r2SCAN gives an In atom (with a share of the trapped electrons; neighbours O at 2.15, 2.18, 2.19 and 2.32 Å; nearest metal In at 2.88 Å; 2.01 Å from the defect) at an O vacancy (charge 0; the missing O was bonded to 3 In; nearest metals In at 1.8 Å, In at 2.0 Å, In at 2.6 Å, In at 3.5 Å and In at 3.8 Å) in amorphous In2O3 (remark: a learned potential made the glass; the structure isn't a minimum in HSE06) a change in s-orbital occupation in the atomic sphere relative to the same atom in the defect-free structure of 0.09.
r2SCAN predicts that an excess Rb atom dissolved in porous OSG (SiCOH) at two methyl groups per three Si (total charge +1, sample mean over the set of cells) (remark: the glass is a bond-switching model) has a Bader charge of Rb at the start of migration of 0.93 e, a net spin moment at the start of migration of 0.0 Bohr magnetons, a first-neighbor distance of Rb at the starting point of the migration path of 2.94 Å and an E_strain(IS) of the amorphous host, migration of 0.30 eV.